First-principles data

W₂S₅O (I4/mmm)
functional: DFT (r2SCAN)
remark: doubtful: the cell and its end members may not have kept one structure
energy of mixing from WO3 and WS3 in the Pm-3m structure: 48.26 meV/atom